Formula & Symmetry & System & Method & Result \\
\hline
V$_{2}$Ni$_{2}$PtPd & Pmm2 & -1% biaxial strain parallel to (100) & CHGNet 0.3.0 (machine-learned potential) & lowest zone-center optical phonon frequency (negative if imaginary) 33.75 cm⁻¹ \\
Hf$_{2}$MnPd & Fm$\bar{3}$m & - & HSE06 & lowest zone-center optical phonon frequency (negative if imaginary) 146.3 cm⁻¹ \\
MgZn4Se5 & I-4m2 & - & PET-MAD-S 1.6 (machine-learned potential) & lowest zone-center optical phonon frequency (negative if imaginary) 49.47 cm⁻¹ \\
In$_{4}$GaAs$_{5}$ & R3m & - & PBEsol & lowest zone-center optical phonon frequency (negative if imaginary) 31.43 cm⁻¹; mean phonon thermal conductivity κ$_{ph}$ at a temperature of 300 K 14.34 W/m·K; in-plane (⊥ c) lattice thermal conductivity at 300 K 14.82 W/m·K; average lattice thermal conductivity of the isotopically pure crystal at 300 K 14.38 W/m·K \\